Computed values

* KFe2S2 (space group I4/mmm, tetragonal): r2SCAN mass density 3.70 g/cc, E_compound − E_competing phases 25 meV per atom, cohesion energy 4.04 eV atom⁻¹
* NaGe2MoO6 (space group P-1): r2SCAN mass density 5.06 g/cc, E_compound − E_competing phases 56 meV per atom, cohesion energy 5.02 eV atom⁻¹